Calculated properties

| compound | symmetry | system | theory | remark | result |
|---|---|---|---|---|---|
| CSn | P42/mnm, #136 | under uniaxial strain of +0.5% in the [001] direction | DFT-PBEsol | - | volume 16.8 Å³ per atom |
| Ga2TiZn | P4/mmm, #123 | - | DFT-PBEsol | - | density of states within about 0.2 eV of the Fermi level 0.281 states/eV per atom; mean Fermi velocity 6.751 10⁵ m/s; Drude plasma energy (mean over directions) 5.295 eV; Drude plasma energy (in the basal plane) 5.205 eV; Drude plasma energy (along c) 5.471 eV; resistivity times mean free path, ρλ (mean over directions) 13.88 10⁻¹⁶ Ω m² |
| InNi3 | P63/mmc, #194 | under uniaxial strain of -0.8% in the [1-100] direction | DFT-r2SCAN | - | net moment 0.21 μB per atom |
| MnFe2Ni | I4/mmm | - | DFT (LDA) | doubtful | density of states within about 0.2 eV of the Fermi level 1.129 states/eV per atom; mean Fermi velocity 2.429 10⁵ m/s; spin polarisation near the Fermi level -21.17 %; largest spin moment on one atom 1.847 μB |
| Al2As2GaP | P3m1, #156 | pressurized to 4 GPa | DFT-r2SCAN | - | volume 21.0 Å³ per atom |
| PbSnTe2 | P4/mmm, #123 | - | rVV10+SOC | - | energy of mixing from PbTe and SnTe in the Fm-3m structure 0.850 meV/atom |
| AlAs4Ga3In2P2 | Cm, #8 | - | DFT (LDA) | doubtful: it includes the strain energy of another functional's geometry | energy of mixing from InAl2As2P and InGa2As2P in the P3m1 structure -3.035 meV/atom |
| anticotunnite Li2S | - | (100) plane strained biaxially by -1.5% | HSE06+BSE | - | refractive index at 589 nm with excitons 2.391 |
| Y2AsPSe8 | C2 | - | r2SCAN+D3(BJ) | doubtful | static permittivity 19.8 |
| Br2ClILi4 | I-4, #82 | - | SevenNet-l3i5 (machine-learned potential) | - | shear modulus (Hill average) 5.95 GPa; Young's modulus (Hill average) 16.24 GPa; highest zone-centre vibration of the computed cell 366.4 cm⁻¹; Poisson's ratio (Hill average) 0.364; longitudinal speed of sound in a polycrystal 3.175 km/s; transverse speed of sound in a polycrystal 1.469 km/s |
| C2NaS2 | C2/m, #12 | - | HSE12 | - | calculated band gap 2.15 eV |
| Al2Au2SSe3 | P1, #1 | - | DFT-r2SCAN | - | volume 21.2 Å³ per atom |